DFT results

formula	symmetry	theory	ΔHf [eV per atom]
NaMgAs	P4/nmm	r2SCAN meta-GGA	-0.8
TiTc	Pm-3m	DFT (PBEsol)	-0.5